Computed values

DFT (r2SCAN) gives ZrRuRhGa [F-43m] a calculated band gap of 0.00 eV.
DFT (r2SCAN) gives F5GaKRb [Pmmm, No. 47] (remark: without LO-TO splitting) a highest zone-center phonon of 523 cm-1.
hybrid DFT (HSE06) predicts that Al2In3S6Sb [C2/m, No. 12] (remark: doubtful: the gap is so narrow that the bands may be crossed or inverted) has a calculated band gap of 0.12 eV.
PET-MAD-S 1.6 (machine-learned potential) gives ordered Mg0.4Cd0.4Hg0.2Te [R3m, No. 160] (at p = 3 GPa) (remark: without LO-TO splitting) a highest zone-center phonon of 304 cm-1.